First-principles data

Crystal & Space group & Method & Cell volume per atom [Å^3/atom] \\
\hline
Fe$_2$Co$_5$ & P$\bar{1}$, No. 2 & DFT (r2SCAN) & 11 \\
BaCu$_2$GaSn & P4/nmm, No. 129 & DFT (r2SCAN) & 22 \\
BaBS$_3$ & P1, No. 1 & r2SCAN+rVV10 & 25 \\
Sr$_3$Y$_4$S$_8$ & C2/m, No. 12 & r2SCAN+rVV10 & 25 \\
Na$_3$Sc$_2$PaTe$_6$ & C2/m, No. 12 & r2SCAN+rVV10 & 30 \\
Rb$_3$DyTa$_2$O$_8$ & P$\bar{3}$m1, No. 164 & DFT (r2SCAN) & 19 \\
ordered PbI$_{0.75}$Br$_{1.25}$ & P3m1, No. 156 & r2SCAN+rVV10 & 38 \\
Fr3O4At & Imm2 & r2SCAN+rVV10 & 27 \\